{"compound": "encounter complex in the gas-phase protolytic reaction of SnCl2 with CH3OH yielding Sn(CH3O)Cl and HCl", "system": "singlet", "method": "PBE0-D3(BJ)//ωB97X-D3(BJ)", "remark": "not checked against measurements", "enthalpy at 298 K relative to the separated reactants [kJ/mol]": -70.5}
{"compound": "aqueous-phase ring-opening Si–O cleavage by HF at the Si(OH)2-O linkage of Si(OH)2O(SiH2O) (a cluster model of strained SiO2)", "system": "3 further explicit waters, etchant at 1 mol/L, associative path", "method": "ωB97M-V/SMD//B3LYP-D4", "remark": "this method missed its lab check", "electronic energy of the reactant complex relative to the separated reactants [kJ/mol]": -38.2, "electronic energy of the first transition state relative to the separated reactants (Si-F forms) [kJ/mol]": -25.4, "electronic energy of the intermediate relative to the separated reactants (adduct) [kJ/mol]": -86.2, "electronic energy of the second transition state relative to the separated reactants (Si-O breaks and H transfer) [kJ/mol]": -77.3, "electronic energy of the product complex relative to the separated reactants [kJ/mol]": -157.8}
{"compound": "reaction Ni(CH2CHCH2)(Cp)* + O* → Ni(cyclo[CCHCHCHCH])(CH2CHCH2)* + OH* on Ni(111)", "method": "rev-vdW-DF2", "remark": "this method puts whole depositions too far uphill", "reaction energy (each species adsorbed separately) [eV]": -1.51}
{"compound": "Ruddlesden-Popper Sr5Ti4O13", "system": "(001) film at 0% biaxial strain, space group Ccc2, the ideal Ruddlesden-Popper cell's axes a ≤ b", "method": "DFT (PBEsol)", "remark": "not checked against measurements", "lattice constant a [Å]": 3.886, "lattice constant b [Å]": 3.886, "lattice constant c [Å]": 35.825, "volume per formula unit [Å³]": 270.47, "mean bond angle at the anions that join octahedra [degrees]": 175.0}
{"compound": "HF adsorbed on the Rh (211) facet", "method": "detailed balance with unit sticking on rev-vdW-DF2", "remark": "this method missed its lab check on binding energies", "log10 of the desorption rate constant in s⁻¹ (200 °C)": 10.8, "log10 of the desorption rate constant in s⁻¹ (300 °C)": 11.3, "log10 of the desorption rate constant in s⁻¹ (400 °C)": 11.6}
{"compound": "O-precovered Ru(0001) (11.8 O per nm²) with adsorbed RuCl", "system": "1.02 nm² cell", "method": "rev-vdW-DF2", "shortest bond from adsorbate Ru to surface Ru [Å]": 2.41, "Ru-Cl bond length within the adsorbate [Å]": 2.21}
{"compound": "W_Al at the Σ5 (310)[001] STGB of CsCl-type RuAl", "system": "most stable site, one solute atom per 0.84 nm²", "method": "DFT (r2SCAN)", "shortest W-Ru distance from the solute [Å]": 2.55, "shortest W-Al distance from the solute [Å]": 2.84, "Bader charge of the W solute [e]": 0.89, "Voronoi volume of the W solute [Å³]": 13.6}
{"compound": "gas-phase reaction Al(C2H5)2(hfac) → AlH(C2H5)(hfac) + C2H4", "system": "hfac: hexafluoroacetylacetonate", "method": "optB88-vdW//PBE0-D3(BJ)", "remark": "the same calculation in ωB97M-V missed its lab check on main-group barriers", "activation enthalpy at 298 K (one step) [kJ/mol]": 191.5}
{"compound": "cubic LiPd2Sn", "space_group": "Fm-3m, #225", "system": "r2SCAN structure", "method": "HSE06 + Boltzmann transport with a constant relaxation time", "remark": "the same calculation in r2SCAN missed its lab check on Hall coefficients for a constant mean free path; the lattice has imaginary phonons at 295 K in one or more functionals", "ordinary weak-field Hall coefficient at 295 K (negative if electron-like) [×10⁻¹⁰ m³/C]": 0.220}
{"compound": "tetragonal Hf0.5Zr0.5O2:Sn (P42/nmc, Sn at 6.25% of cations)", "system": "clamped to the polar phase's (001) plane at -2% biaxial strain, in its own lowest orientation, one quasi-random Hf15Zr15Sn2O64 cell", "method": "r²SCAN+rVV10", "remark": "the tetragonal cell is distorted, and is tetragonal only on average", "effective coordination number of Sn": 5.7, "mean bond length of Sn [Å]": 2.049, "effective coordination number of Hf": 6.2, "mean bond length of Hf [Å]": 2.108, "effective coordination number of Zr": 6.7, "mean bond length of Zr [Å]": 2.148}
{"compound": "nickel disilicide", "system": "close-packed B-type step (triangular microfacet) on the (111) surface, fluorite structure, unreconstructed, terrace ending in a whole Si-Ni-Si layer, one layer high, from the vicinal (553) surface with terraces 14.3 Å wide, third lowest-energy edge termination in PBEsol at midway chemical potentials, whose least coordinated atom is Si with 4 neighbours, with 1 more Si atom per period than the crystal and its terraces would have, for the Si atom with 4 neighbours within 2.80 Å", "method": "DFT (PBEsol)", "outward displacement from the bulk site (normal to the vicinal surface) [Å]": -0.03, "mean change in its bond lengths from the bulk [%]": -4.3}
{"compound": "Al", "space_group": "Fm-3m", "system": "open step along [11-2] on the (111) surface, unreconstructed, one layer high, from the vicinal (465) surface with terraces 14.2 Å wide", "method": "r²SCAN+rVV10 on rescaled PBEsol geometries", "remark": "such dipoles came out smaller than the few measured ones", "step dipole moment per period (positive if it lowers the work function) [D]": -0.127}
{"compound": "free pair of neutral carbon and zirconium atoms", "system": "lowest electronic state found, relative to the separate atoms", "method": "scalar-relativistic Hartree-Fock", "remark": "not checked against measurements", "interaction energy (0.9 Å apart) [eV]": 65.09, "interaction energy (1 Å apart) [eV]": 37.76, "interaction energy (1.1 Å apart) [eV]": 21.49, "interaction energy (1.2 Å apart) [eV]": 11.62, "interaction energy (1.3 Å apart) [eV]": 5.670, "interaction energy (1.4 Å apart) [eV]": 2.234}
{"compound": "diamond cubic elemental silicon", "system": "point defect Pt_Si, charge -1, spin 1/2, about C1 symmetry, nucleus: Si with 1 Pt at 2.34 Å and 3 Si at 2.34 to 2.38 Å, 2.34 Å from the atom with the most spin", "method": "r²SCAN on HSE06 geometries", "remark": "not the lowest state that a search found; the ground state is unsure; rough, as it's sensitive to the k-mesh; the isotropic part lacks core polarization", "isotropic ²⁹Si hyperfine coupling a [MHz]": -113, "axial ²⁹Si hyperfine coupling b (A∥ = a + 2b) [MHz]": -18.1}
{"compound": "cubic AgLi2Sn", "space_group": "F-43m, #216", "method": "r²SCAN with spin–orbit coupling", "remark": "not checked against measurements", "Fermi surface area summed over both spins [Å⁻²]": 24.7, "mean Fermi velocity [×10⁵ m/s]": 10.6, "density of states at the Fermi level [states/(eV atom)]": 0.260}
{"compound": "gaseous AlH2(CF3)⁻", "system": "doublet, anion of: dihydrido(trifluoromethyl)aluminium", "method": "ωB97X-D3(BJ)", "Hirshfeld charge on the Al atom [e]": -0.07, "Hirshfeld charge on each H atom [e]": -0.23, "Hirshfeld charge on the trifluoromethyl ligand [e]": -0.47, "Hirshfeld spin population on the Al atom": 0.82, "Hirshfeld spin population on each H atom": 0.05, "Hirshfeld spin population on the trifluoromethyl ligand": 0.08}
{"compound": "Hf(N(CH3)2)3N adsorbed on Hf/N-terminated HfN(100)", "method": "r²SCAN+rVV10//rev-vdW-DF2", "remark": "the same calculation in rev-vdW-DF2 missed its lab check; the program warned about an electronic state", "formation energy (against Hf(s), CH4(g), NH3(g) and H2(g)) [eV]": 0.24}
{"compound": "a single Ru adatom on Mo(110) with Cu in a quarter of its top layer", "method": "r²SCAN+rVV10", "remark": "the added element's arrangement is assumed", "energy change on exchange with a surface atom [eV]": -0.597}
{"compound": "subsurface O interstitial at the Si-terminated (112) surface of tetragonal WSi2", "system": "1.2 O atoms/nm², most stable site up to 2.15 Å deep", "method": "BEEF-vdW on rescaled rev-vdW-DF2 geometries", "remark": "the same calculation in rev-vdW-DF2 missed its lab check on pure metals; a host atom moved far off its site", "absorption energy (O taken from gaseous H2O minus H2, negative if exothermic) [eV]": 1.91, "energy relative to O on the surface [eV]": 2.86}
{"compound": "aminated m-HfO2(001) with 3.8 bridging NH2/nm² and 3.8 bridging OH/nm²", "system": "surface Hf atom (bonded to 5 O and N, and to O of the adsorbate; 1.2 Å below the adsorbate-free surface's top heavy atom) beside the adsorbed product of the step N-H* + MoO2Cl2 → N-MoO2Cl* + HCl, coverage 0.95 per nm²", "method": "r²SCAN ΔSCF on r²SCAN+rVV10 geometries", "remark": "its lab check passed, but had no case like this; the surface is metastable, as it has a lower form; the product may have lower forms; less sure for a transition metal in a compound", "core-level Hf 4f7/2 binding-energy shift (relative to the substrate's own line) [eV]": -0.30, "initial-state part of the Hf 4f7/2 shift (relative to the substrate's own line) [eV]": -0.43, "final-state (screening) part of the Hf 4f7/2 shift (relative to the substrate's own line) [eV]": 0.13}
{"compound": "clean (0001) facet of Co", "system": "reaction SiMe3(NMe2) → SiMe3* + NMe2* (SiMe3(NMe2) = (dimethylamino)trimethylsilane), 0.84 nm² cell", "method": "rev-vdW-DF2//r²SCAN+rVV10", "remark": "not checked against measurements", "reaction energy (from the separated reactants to the adsorbed products) [eV]": -0.98}
{"compound": "the reaction SiH3I* → SiH2I* + H* on Ni/Si-terminated NiSi(111)", "method": "RPBE//rev-vdW-DF2", "remark": "DFT didn't follow the whole path", "energy of the transition state relative to the gas-phase reactant [eV]": 0.44}
{"compound": "free pair of neutral helium and thallium atoms", "system": "lowest electronic state found, relative to the separate atoms", "method": "scalar-relativistic Hartree-Fock", "remark": "not checked against measurements", "interaction energy (0.1 Å apart) [eV]": 9836.6, "interaction energy (0.125 Å apart) [eV]": 6694.8, "interaction energy (0.15 Å apart) [eV]": 4758.6, "interaction energy (0.2 Å apart) [eV]": 2644.2, "interaction energy (0.25 Å apart) [eV]": 1633.3, "interaction energy (0.3 Å apart) [eV]": 1084.8}
{"compound": "4-formula-unit SrTiO3 perovskite supercell with 3 Ba substituted for Sr", "system": "lowest arrangement found, (111) film at -2% biaxial strain, space group Pm, pseudocubic axes a ≤ b ≤ c", "method": "PBEsol on r²SCAN+rVV10 geometries", "remark": "not checked against measurements; for one orientation of the dopants", "mean Born effective charge of Ba along a [e]": 2.78, "mean Born effective charge of Ba along b [e]": 2.80, "mean Born effective charge of Ba along c [e]": 2.80, "mean Born effective charge of Sr along a [e]": 2.61, "mean Born effective charge of Sr along b [e]": 2.60, "mean Born effective charge of Sr along c [e]": 2.60}
{"compound": "gas-phase reaction [AlF3]2 → 2 AlF3", "method": "a collision-limit estimate on PBE0-D3(BJ)", "remark": "not checked against measurements", "log10 of an upper bound on the high-pressure rate constant in s⁻¹ (200 °C)": -3.7, "log10 of an upper bound on the high-pressure rate constant in s⁻¹ (300 °C)": 0.1, "log10 of an upper bound on the high-pressure rate constant in s⁻¹ (400 °C)": 2.8}
{"compound": "gas-phase ion-pair dissociation e⁻ + CHClBr → CHCl⁺ + Br⁻ + e⁻", "method": "CCSD(T)//ωB97X-D3(BJ)", "remark": "not checked against measurements", "thermochemical threshold energy at 0 K [eV]": 8.78}
{"compound": "dehydrated amorphous SiO2 with 1.4 free OH groups per nm² and strained, exposed Si atoms", "system": "SnCl4 adsorbed, 1.45 nm² cell", "method": "transition-state theory on HSE06-D3(BJ)//r²SCAN+rVV10", "remark": "not checked against measurements; one patch of a glass that a learned potential made; the slab has a lower form", "Arrhenius activation energy of molecular desorption (250 °C) [eV]": 0.85, "log10 of the rate constant of molecular desorption in s⁻¹ (150 °C)": 6.8, "log10 of the rate constant of molecular desorption in s⁻¹ (250 °C)": 8.7, "log10 of the rate constant of molecular desorption in s⁻¹ (350 °C)": 10.0, "log10 of the rate constant of molecular desorption in s⁻¹ (450 °C)": 10.9}
{"compound": "Si(001)-(2×1) with all other surface sites capped by H", "system": "reaction SnH3* + H* → SnH2* + H2(g) (elimination from an adsorbed fragment; the group's H leaves with the other site's H) at neighbouring atoms of two dimers in one row (Ge-SnH3 and Ge-H), 2.36 nm² cell", "method": "HSE06-D3(BJ)//r²SCAN+rVV10", "remark": "not checked against measurements; a spin crossing wasn't calculated; its electronic state is in doubt; the path's product lies well above the lowest", "reverse barrier (from the adsorbed products) [eV]": 0.09}
{"compound": "a-In–Ga–Zn–O with cation ratio In:Ga:Zn = 10:1:1", "system": "O atom (bonded to 3 In and 1 Zn at 1.95 to 2.30 Å), defect-free, quenched sample 1", "method": "HSE06 on r²SCAN geometries", "remark": "such values missed their lab check; a learned potential made the glass", "quadrupole coupling C_Q of ¹⁷O [MHz]": 2.27}
{"compound": "free pair of neutral germanium and strontium atoms", "system": "lowest electronic state found, classical scattering by the repulsive part of the potential, by centre-of-mass energy", "method": "scalar-relativistic LDA", "remark": "not checked against measurements", "momentum-transfer cross section (at 100 eV) [Å²]": 4.37, "momentum-transfer cross section (at 300 eV) [Å²]": 2.65, "momentum-transfer cross section (at 1000 eV) [Å²]": 1.43, "momentum-transfer cross section (at 3000 eV) [Å²]": 0.755}
{"compound": "SiO2 on strain-free, (001)-oriented Si0.75Ge0.25", "system": "Si atom (bonded to 3 Si at 2.36 to 2.37 Å and 1 Ge at 2.39 Å; 8.8 Å into the Si0.75Ge0.25 from the interface) in a stack", "method": "r²SCAN ΔSCF on HSE06 geometries", "remark": "atoms' shifts narrowly missed their lab check; one small model of the interface; the alloy is an ordered stand-in; the frozen core made Si's shifts 12% too large in test molecules", "core-level Si 2p binding-energy shift (relative to the mean line inside the Si0.75Ge0.25) [eV]": 0.00}
{"compound": "melt-quenched amorphous InGaZnO4 (quench rate 3 K/ps)", "system": "Zn atom (bonded to 4 O; 2.37 Å from the defect) at interstitial H (charge +1; as a hydroxyl; nearest metals Zn at 2.4 Å, Zn at 2.4 Å, In at 2.6 Å, Zn at 2.7 Å and In at 2.9 Å)", "method": "LAK on r²SCAN geometries", "remark": "such values missed their lab check; a learned potential made the glass", "quadrupole coupling C_Q of ⁶⁷Zn [MHz]": -12.8}